| crystal | symmetry | system | method | remark | result |
|---|---|---|---|---|---|
| α-quartz silicon dioxide | - | Cu-Hf pair (Cu_i–Hf_Si), charge +1, atom: Hf with 4 O at 1.90 to 1.98 Å, part of the defect | r2SCAN ΔSCF | such values missed their lab check, which had only other elements; the frozen core may make Hf's shifts 10 to 20% too large | core-level Hf 4f binding-energy shift (relative to Hf on Si's site at charge 0) 1.08 eV; initial-state part of the Hf 4f shift (relative to Hf on Si's site at charge 0) 1.27 eV; final-state (screening) part of the Hf 4f shift (relative to Hf on Si's site at charge 0) -0.19 eV |
| Nb_Zr in a-Ru50Zr50 | - | averaged over sites | PBEsol on r2SCAN geometries | the same calculation in r2SCAN missed its lab check; a learned potential made the glass; only 1 site gave a value; sites were chosen for an easy hop of the host's atom | activation energy of the vacancy hop relative to Zr's own (barrier difference less binding) 0.31 eV |
| silicon | - | Au-Al pair (Au_Si–Al_Si), ground-state structure at each charge state q | HSE06 | - | relaxation volume (charge +1, Fermi level at the valence band top) 7.9 Å³; relaxation volume (charge +1, Fermi level at the conduction band bottom) 5.0 Å³; slope of the formation energy with tensile biaxial strain in the (001) plane (charge +1, Fermi level at the valence band top, minimum over orientations) -97 meV/%; slope of the formation energy with tensile biaxial strain in the (001) plane (charge +1, Fermi level at the valence band top, maximum over orientations) -42 meV/%; slope of the formation energy with tensile strain under uniaxial stress along [110] (charge +1, Fermi level at the valence band top, minimum over orientations) -101 meV/%; slope of the formation energy with tensile strain under uniaxial stress along [110] (charge +1, Fermi level at the valence band top, maximum over orientations) 10 meV/% |
| aqueous [Sn(C2H8N2)(C2H9N2)(OH)]²⁺ | - | distorted seesaw, singlet, ligand bound by 3 amine N, protonated at amine N; ligand, in any protonation state: ethylenediamine | B3LYP-D4/C-PCM with no outer waters | - | highest harmonic wavenumber 3796 cm-1 |
| W(CO)6 adsorbed on fluorinated bixbyite In2O3(111), with 3.4 bridging F per nm² | - | coverage 0.56 per nm², intact | RPBE-D3//r2SCAN+rVV10 | not checked against measurements | adsorption energy (negative if bound) -0.53 eV |
| hafnon (hafnium orthosilicate) | - | La-F pair (La_Hf–F_O), charge -1, spin 1/2, about Cs symmetry, nucleus: Si with 3 O at 1.64 to 1.65 Å and 1 F at 1.85 Å, with the most spin | DD-PBE0 on HSE06 geometries | this charge is never the stable one; the isotropic part lacks core polarization | isotropic ²⁹Si hyperfine coupling a -623 MHz; axial ²⁹Si hyperfine coupling b (A∥ = a + 2b) -39.4 MHz |
| amorphous Ga-Zn oxide (Ga:Zn = 2:1) | - | O atom (bonded to 2 Ga and 1 Zn; 3.62 Å from the defect) at an O vacancy (charge +2; the missing O was bonded to 2 Ga and 1 Zn; nearest metals Ga at 2.1 Å, Zn at 2.1 Å, Ga at 2.5 Å, Zn at 2.8 Å and Ga at 3.1 Å) | r2SCAN | such values missed their lab check; a learned potential made the glass; includes a lasting rearrangement of the glass | quadrupole coupling C_Q of ¹⁷O 5.95 MHz; field-gradient asymmetry η 0.41 |
| zinc-blende GeSi | - | Si-site B (B_Si), ordered model, q = -1 | PBEsol (partly with r2SCAN force constants) + T-matrix | not checked against measurements; the real, disordered material conducts heat much less well | lowest resonant phonon-scattering frequency (sharp or broad, from the scattering phase shifts) 4.4 THz |
| monoclinic hafnia | P2_1/c, no. 14 | N-In pair (N_O–In_Hf), ground-state structure at each charge state q | HSE06 | not checked against measurements | relaxation volume (charge +1, Fermi level at the valence band top) 5.1 Å³; relaxation volume (charge +1, Fermi level at the conduction band bottom) 5.2 Å³ |
| (2×2)-O/Ru(0001), 0.25 ML in hcp hollow sites | - | band of the antisymmetric Ru-C stretch of CH bonded to two C and Ru (mixed with the skeletal bend at CH bonded to two C and Ru; 2 modes per cell) at the reacting site after the step RuCp2 → Ru(C5H5)* + C5H5*, supercell cross-section 1.0 nm² | PBEsol | such values missed their lab check in r2SCAN+rVV10; the product may have lower forms | harmonic wavenumber (intensity-weighted mean) 387 cm-1 |
| substitutional F on the O site in amorphous In-Zn-O (In:Zn = 1:3) | - | - | HSE06 | a learned potential made the glass; not checked against measurements; the sites that gave a value needn't be typical; some of the neutral vacancies are shallow in r2SCAN, and may ionise in a larger cell | standard deviation over sites of the Fermi level, counted upwards from the conduction band minimum, at which the ion takes two electrons and parts into a neutral O vacancy and a distant ion (charge +1) 0.17 eV |
| MFM capacitor at V = 0 (film: Pca21 Hf0.5Zr0.5O2 (001), both electrodes: RuO2 (100) with O termination) | - | 8 cation planes thick, ordered alloy, rutile RuO2 strained to fit the film, abrupt single-domain model, polarization counted from cubic fluorite, with 1/2 O added and 1/2 H added for each outermost cation at its top interface | PBEsol with a finer k-mesh on r2SCAN+rVV10 geometries | not checked against measurements; an energy is sensitive to spin | energy difference between the polarities (polarized up minus down) -0.82 J/m² |
| reaction RuCp2* → Ru(cyclo[CCHCHCHCH])(Cp)* + H* on Al-terminated RuAl(100) precovered with 3.1 CH3CH(CH2)CH3 per nm² | - | cell cross-section 1.61 nm^2 | harmonic transition-state theory on r2SCAN+rVV10//rev-vdW-DF2 | the same calculation in rev-vdW-DF2 missed its lab check on clean surfaces' barriers; the saddle has no imaginary mode on a rigid slab; may be too fast, as any rise to the separated fragments isn't counted | log10 of the forward rate constant in s⁻¹ (200 °C) -0.6; log10 of the forward rate constant in s⁻¹ (300 °C) 1.6; log10 of the forward rate constant in s⁻¹ (400 °C) 3.2; log10 of the reaction probability per collision from the gas (300 °C, if the layer doesn't block it) -9.4 |
| a-InGaZnO4 (6.9 OH/nm²) | - | band of the Ga-O stretch of O bonded to Ga and Si (mixed with the antisymmetric Si-Cl stretch of Cl bonded to Si; one mode per cell) at the reacting site before the step O-H* + O-Si(SiCl3)Cl2* → (O)2Si(SiCl3)Cl* + HCl (earlier: Si2Cl6 binds at O-H and loses Cl as HCl; SiCl3 = trichlorosilyl), supercell cross-section 1.2 nm² | r2SCAN+rVV10 | one small patch, and a learned potential made the glass | mean length of the stretching bonds 1.814 Å; Cartesian force constant between the bond's two atoms (along the bond) 15.3 eV/Å²; share of the named motion in the band 39 % |
| Ni3Si | Pm-3m | He migration by the interstitial mechanism, at the highest saddle for diffusion in three dimensions, He next to 1 Ni and 1 Si | r2SCAN | rough, from a coarse k-mesh | relaxation volume 10.4 Å³ |
| 3C-SiC | F-43m | P on Si's site next to interstitial H, 3C polytype, charge +1, spin 1/2, about C3v symmetry | PBEsol on HSE06 geometries | this charge is never the stable one | net spin on all the C atoms 0.33 electrons; net spin on all the H atoms 0.04 electrons; net spin on all the P atoms 0.28 electrons; net spin on all the Si atoms 0.35 electrons |
| cobalt | Fm-3m, no. 225 | (7 -1 1) face, off-cut from (100), not reconstructed | r2SCAN+rVV10 on rescaled PBEsol geometries | not checked against measurements | surface energy 2.98 J/m² |
| hexagonal boron nitride | - | vacant B site (Va_B), N↑ − N↓ equivalent to 1 μB at q = 0 and 2 μB at q = -1 | r2SCAN | may be a broken-symmetry spin state; such barriers missed their lab check, and real ones can be far lower | classical capture barrier from the configuration-coordinate curves (hole capture at charge -1) 0.30 eV; Marcus capture barrier (hole capture at charge -1) 0.28 eV |
| isolated Ta_ad on Al(111) (biaxial tension, ε = 1.5%) | - | - | r2SCAN+rVV10 | the adatom is metastable, as it's lower once it enters or rearranges the surface | distance to the nearest Al atom (at its lowest site) 2.53 Å; height above the clean surface's outermost atom (at its lowest site) 1.78 Å; Bader charge (at its lowest site) -1.44 e; magnitude of its Hirshfeld spin moment (at its lowest site) 0.93 μB |
| Ru_i in amorphous WO3 | - | q = +4, E_F = E_g/2 above the VBM, average of the lowest-energy sites of all cells | PBEsol on r2SCAN geometries | not checked against measurements; a learned potential made the glass; the glass settled further in some cells | solution energy (against bulk Ru) -0.73 eV; solution energy (against a free Ru atom) -8.50 eV |
| gas-phase dissociation VEt3(OH) → VEt2(OH) + C2H5 | - | - | PBE0-D3(BJ)//ωB97X-D3(BJ) | not checked against measurements | bond dissociation energy at 0 K 1.94 eV |
| adsorbed Ag monomer at a type-B step (triangular microfacet) on Hf(0001) | - | - | r2SCAN+rVV10 | this method missed its lab check on metal adatoms; the slab's magnetism may be an artefact | adsorption energy at the step's foot, from the free atom (negative if bound) -3.678 eV |
| alpha-Al2O3 | R-3c | Re on Al's site, net spin 1 μB at charge -3 and 0 μB at charge -4 | HSE06 | one charge is never the lowest (negative U); an unsure charge correction | mass-weighted displacement ΔQ between the charge states (-3/-4) 5.14 amu^½ Å; largest displacement of an atom between the charge states (-3/-4) 0.57 Å |
| gas-phase ligand-exchange reaction Nb(N(CH3)2)5 + Al(CH3)3 → Nb(N(CH3)2)4(CH3) + Al(N(CH3)2)(CH3)2 | - | - | ωB97M-V//ωB97X-D3(BJ) | not checked against measurements; the saddle lies below the separated products | activation enthalpy at 298 K (from separated reactants, singlet path) -34.1 kJ/mol |
| clean (110) surface of tungsten | - | N atom (in H3N2; bonded to H and N, and to 2 W of the surface) of the adsorbed product of the step N2H4 → NHNH2* + H* (N2H4 dissociates at a bond to H), adsorption density 0.88 nm⁻² | PBEsol ΔSCF on r2SCAN+rVV10 geometries | not checked against measurements; the product may have lower forms | core-level N 1s binding-energy shift (relative to N bonded to 2 H and N in gaseous N2H4, after adding the adsorbate-free surface's work function) -1.41 eV |
| Ge_Nb in a-Ni60Nb40 | - | averaged over sites | r2SCAN | not checked against measurements; a learned potential made the glass; only 2 sites gave a value | substitution energy (against bulk Ge and bulk Nb) -0.16 eV |
| Sb adatom on Os(0001) | - | - | r2SCAN+rVV10 | - | distance to the nearest Os atom (at the easiest hop's saddle) 2.61 Å; height above the clean surface's outermost atom (at the easiest hop's saddle) 2.20 Å; Bader charge (at the easiest hop's saddle) 0.30 e; magnitude of its Hirshfeld spin moment (at the easiest hop's saddle) 0.00 μB |
| monoclinic zirconium dioxide | - | Hf-Ca pair (Hf_Zr–Ca_Zr), charge -2, atom: O with 2 Zr at 2.11 to 2.19 Å, 1 Hf at 2.14 Å and 1 Ca at 2.29 Å, 2.1 Å from the defect | PBEsol ΔSCF on r2SCAN geometries | such values missed their lab check | core-level O 1s binding-energy shift (relative to the same site in the perfect crystal) -0.60 eV; core-level O 1s binding-energy shift (relative to the mean over O's sites in the perfect crystal) -0.38 eV |
| bixbyite yttria | - | vacant Y site (Va_Y), Y site, CN = 6 (O), d_avg = 2.28 Å, M = 3 μB (q = +2), 2 μB (q = +1) | HISS | the spin is unsure; the host also self-traps holes; such values missed their lab check | vertical photoionization energy (hole release from charge +2) 2.75 eV |
| single Co adatom on bare rutile TiO2(110) | - | - | transition-state theory on rev-vdW-DF2 with r2SCAN+rVV10's prefactor | the same calculation in r2SCAN+rVV10 missed its lab check on barriers; the adatom is metastable, as it's lower once it enters or rearranges the surface; depends on the slab's thickness | rate per path of hopping in the second easiest direction (25 °C) 0.00053 s⁻¹; rate per path of hopping in the second easiest direction (100 °C) 0.95 s⁻¹; rate per path of hopping in the second easiest direction (250 °C) 4900 s⁻¹; rate per path of hopping in the second easiest direction (400 °C) 560000 s⁻¹ |
| CH2CH(CH)O adsorbed on Ir(100) | - | - | RPBE//rev-vdW-DF2 | the same calculation in rev-vdW-DF2 missed its lab check | formation energy (against CH4(g), H2O(g) and H2(g)) 3.98 eV |
| o-Hf0.5Zr0.5O2 (Pca2₁, polar) | - | (101)-oriented film at -3% epitaxial strain, biaxial, one Hf16Zr16O64 special quasirandom structure, uniform switching through the t-phase | HSE06 on r2SCAN+rVV10 geometries | - | calculated band gap (at the transition state) 5.99 eV |